When tetragonal CdCuO$_{2}$ [No. 123] (at the lattice parameters of CaCuO$_{2}$) is calculated with LDA, the average nearest-neighbour interatomic distance is 2.031 angstrom and the mean Cd-site bond distance (CN = 8) is 2.446 angstrom.
When monoclinic Si$_{2}$CGe [No. 8] (+3.6% shear, axes [010] and [001]) is calculated with PBEsol, the average nearest-neighbour interatomic distance is 2.023 angstrom, the shortest C–neighbor distance in the first coordination shell is 1.903 angstrom and the distance from carbon to the furthest atom in its first coordination sphere is 2.001 angstrom.
We ran PBEsol on Ru3Co6Ag5 [P3m1] (on the lattice of Ru3Co6Cu5) (remark: doubtful) and found that its average nearest-neighbour interatomic distance is 2.423 angstrom and its mean Ag-site bond distance (CN = 12) is 2.603 angstrom.
We ran PBE on tetragonal BaYAg$_{2}$O$_{5}$ [No. 123] (at the lattice parameters of BaYCu$_{2}$O$_{5}$) and found that its average nearest-neighbour interatomic distance is 2.119 angstrom and its mean Ag-site bond distance (CN = 5) is 2.005 angstrom.